DFT results

Crystal & Symmetry & Case & Functional & Remark & Ionization potential [eV] & experimental value \\
\hline
NbSeSI2 & - & sheet & LDA+SOC & - & 5.3 & - \\
ordered Sc0.5In0.5N & - & (11-20)-oriented slab, t_film ≈ 8 Å, surface ∥ parent {110}_cubic & PBE & - & 3.9 & - \\
cubic HgTe & F-43m, cubic & (110)-oriented surface, slab thickness = 6.9 Å & PBE & - & 4.8 & HgTe (F-43m): ionisation energy = 5.5 eV (photoelectric threshold) \\
portlandite (CaH2O2) & - & 2D sheet, 2 monolayers & optB86b-vdW & - & 5.0 & - \\
wurtzite InSb & P63mc & (10-10) surface, 8.0 Å film & LDA & - & 4.8 & InSb (F-43m): ionisation energy = 4.77 eV \\
Al4GeO8 & C2/m, monoclinic & (001)-oriented surface, slab thickness = 7.6 Å & PBEsol & - & 6.7 & - \\
rock salt BaSe & - & (110)-oriented surface, slab thickness = 18.9 Å & PBE+D4 & - & 3.9 & BaSe (cubic, Fm-3m): ionisation energy = 4.7 eV (298 K, photoelectric threshold) \\
Bi2Sb2SeTe4S & - & sheet & r²SCAN+D3(BJ) & doubtful & 5.7 & - \\